Calculated properties

## ZrNbAl [I4/mmm, tetragonal]
r2SCAN results
D(EF): 0.90 per eV per atom